Computed values

compound; symmetry; case; method; calculated band gap [eV]; experimental value
In2PBi; R3m; lattice parameters set to In2PSb values; HSE06 hybrid DFT; 0.0; -
SnSi5; I-4m2; +3% axial strain along [001] at fixed cross-section; TASK; 0.7; -
KTlSe2; I4/mcm; -; HSE06 hybrid DFT; 1.9; -
AgAu; P4/nmm; on the lattice of AgIn; HSE03+SOC; 0.0; -
CsRbNaAlH6; F-43m; (001) in-plane biaxial strain of -1%; SCAN; 2.8; -
Ga6N2P2SbAs; P1; -; HSE12s; 0.0; -
K2AgIrCl6; P-3m1; -; Hartree-Fock; 11.6; -
Sr2ScIn3O8; Cm; -; r²SCANh; 3.6; -
Sn; P2_1/m; -; r2SCAN meta-GGA; 0.0; Sn (α, Fd-3m): band gap 0.0 eV (300 K)
CuAlGaS3Br; Cm; shear strain of +1.5% between the [001] and [010] directions; HSE06 hybrid DFT; 2.5; -
cubic double perovskite Sr2MnWO6; Fm-3m; -; HSE12s; 2.7; -
Mg2Y2AgAu3; I4mm; -; HSE06 hybrid DFT; 0.0; -
KInSe; Cmcm; -; DFT-LDA; 0.0; -
Ba4GeP; P4/mmm; -; OFR2; 0.0; -
Cs4Pt2S2TeSe; Cm; -; HSE06 hybrid DFT; 2.1; -
MgCdZn3Te5; R3m; -; DFT-LDA; 0.9; -